| formula | method | remark | 0 K thermochemical threshold energy [eV] |
|---|---|---|---|
| gas-phase DEA reaction GeF₂Br₂ + e⁻ → GeF₂Br⁻ + Br | ωB97M-V//ωB97X-D3(BJ) | not checked against measurements | -0.68 |